First-principles data

Fe3CoPtNi7 (Pmmm), +1% biaxial strain in the (001) plane; PBEsol; cell length a 3.564 angstrom; lattice constant b 3.608 angstrom; lattice constant c 10.41 angstrom; mass per unit volume 10.32 g/cm³; average nearest-neighbor distance 2.469 angstrom; d_min(Fe–first shell) 2.453 angstrom
IrCu2Te6 (P-31m); PBEsol+DMFT; largest paramagnetic-state d-shell local moment at long times 0.003 μB; instantaneous d-shell moment (maximum over sites) 0.383 μB; m*/m_band 1.001
MoMnIrGe (F-43m); PBEsol+DMFT; largest paramagnetic-state d-shell local moment at long times 2.737 μB; instantaneous d-shell moment (maximum over sites) 3.063 μB
CrIr2Rh (P4/mmm); r²SCAN; DOS within ~0.2 eV of EF 0.767 states/eV per atom; Fermi-surface average of vF 5.519 10⁵ m/s; spin polarization near the Fermi level 33.49 %; maximum atom-resolved spin moment 2.561 μB